{"compound": "C on an interstitial site of the asymmetric 53° grain boundary (12,-10,-2,3)/(-4,-6,10,13) of hcp Ru", "system": "site at rank 104 of 123 in descending stability according to a machine-learned interatomic potential, solute atoms per area 0.77 nm⁻²", "method": "LAK + Landauer transport", "remark": "the same calculation in r2SCAN missed its lab check on pure metals' clean boundaries", "excess specific resistance relative to the clean boundary [fΩ m²]": -0.017, "specific resistance (resistance × area) [fΩ m²]": 0.779, "mean R for electrons entering the boundary from the (12 -10 -2 3) grain [%]": 51.6, "mean R for electrons entering the boundary from the (-4 -6 10 13) grain [%]": 58.9, "areal Landauer conductance [×10¹⁵ S/m²]": 0.7101}
{"compound": "interstitial N at the asymmetric 52.2° grain boundary (3 -4 0)/(2 -11 10) (Σ75) in fcc Cu", "system": "site ranked 12 of 90 from the most stable by a learned potential, 1.04 solute atoms per nm²", "method": "PBEsol + Landauer transport", "remark": "the same calculation in r2SCAN missed its lab check on pure metals' clean boundaries", "excess specific resistance relative to the clean boundary [fΩ m²]": 0.141, "specific resistance (resistance × area) [fΩ m²]": 0.337, "1 − T̄ (T̄ = mean electron transmission probability) [%]": 28.2, "areal Landauer conductance [×10¹⁵ S/m²]": 0.8389}
{"compound": "Cu at the Σ13(510)[001] symmetric tilt GB in bcc Mo", "system": "interstitial dopant, areal concentration 1.32×10¹⁸ m⁻²", "method": "LAK + Landauer transport", "remark": "the same calculation in r2SCAN missed its lab check on pure metals' clean boundaries; may not be converged", "excess specific resistance relative to the clean boundary [fΩ m²]": 0.006, "specific resistance (resistance × area) [fΩ m²]": 0.631, "1 − T̄ (T̄ = mean electron transmission probability) [%]": 42.9, "areal Landauer conductance [×10¹⁵ S/m²]": 0.6804}
{"compound": "Ti-decorated Σ11 (113)[1-10] STGB of FCC Rh", "system": "dopant on Rh site, 2.78 dopant atoms/nm²", "method": "PBEsol + Landauer transport", "remark": "the same calculation in r2SCAN missed its lab check on pure metals' clean boundaries; may not be converged", "excess specific resistance relative to the clean boundary [fΩ m²]": 0.116, "specific resistance (resistance × area) [fΩ m²]": 0.318, "1 − T̄ (T̄ = mean electron transmission probability) [%]": 42.7, "areal Landauer conductance [×10¹⁵ S/m²]": 1.344}
{"compound": "Σ3 (112)[1-10] symmetric tilt grain boundary of CsCl-structured RuAl with substitutional Cl on Al sites", "system": "areal solute density 1.15 atoms/nm²", "method": "r²SCAN + Landauer transport", "remark": "this method missed its lab check on pure metals' clean boundaries; may not be converged", "excess specific resistance relative to the clean boundary [fΩ m²]": 0.115, "specific resistance (resistance × area) [fΩ m²]": 0.770, "1 − T̄ (T̄ = mean electron transmission probability) [%]": 51.2, "areal Landauer conductance [×10¹⁵ S/m²]": 0.6647}